Simulation summary

crystal; space group; functional; remark; energy of mixing from Zr2CoNiGe2 and Ti2CoNiGe2 in the Pmc21 structure [meV/atom]
ordered Zr1.5Ti0.5CoNiGe2; Pm, #6; LDA; doubtful: it includes the strain energy of another functional's geometry; 7.355